First-principles data

## AgBrCl2 (R-3m, rhombohedral)
r²SCAN+rVV10 results
me*: 0.44 m_0

## Tl2YGaBr6 (R3, rhombohedral)
r²SCAN+rVV10 results
formation energy per atom: -1.3 eV per atom